| Formula | Symmetry | Case | Method | Remark | Result |
|---|---|---|---|---|---|
| alpha-quartz SiO₂ | - | (Zr_Si + Oᵢ) complex, defect charge of -2 | DFT-r2SCAN | - | Bader charge of O (one atom 4.0 Å from the defect's centre) -1.62 e; Bader charge of O (one atom 4.7 Å from the defect's centre) -1.61 e; Bader charge of O (one atom 4.8 Å from the defect's centre) -1.62 e; Bader charge of O (one atom 5.5 Å from the defect's centre) -1.60 e |
| OH-terminated amorphous Al₂O₃ (7.2 OH nm⁻²) | - | surface O atom (bonded to O and 2 Al; 2.3 Å below the adsorbate-free surface's top heavy atom) beside reacted F2 (split into 2 × F (on Al)), surface coverage 0.90 nm⁻² | r2SCAN on r2SCAN+rVV10 geometries | one small patch, and a learned potential made the glass; the surface is metastable, as it has a lower form; other products may be lower | Bader charge of O (ground state) -0.88 e |
| OH-terminated amorphous HfO₂ (6.7 OH nm⁻²) | - | surface O atom (bonded to 2 H and Hf; donating an H bond to O; 1.1 Å below the adsorbate-free surface's top heavy atom) beside reacted MoOCl4 (split into Cl3MoO (on O) and Cl (on Hf)), surface coverage 0.84 nm⁻² | r2SCAN on r2SCAN+rVV10 geometries | one small patch, and a learned potential made the glass; other products may be lower | Bader charge of O (ground state) -1.30 e; Bader charge of O (with the core hole, counting its charge) -0.87 e |
| InGaZnO₄ | P2/m, #10 | (Al_Ga + Al_Ga) complex, Ga and Zn ordered in rows, charge 0, atom: O with 2 Al at 1.83 Å and 1 Zn at 2.02 Å, 1.8 Å from the defect | DFT-r2SCAN | - | Bader charge of O (ground state) -1.56 e; change in the Bader charge of O (from the perfect crystal) -0.26 e |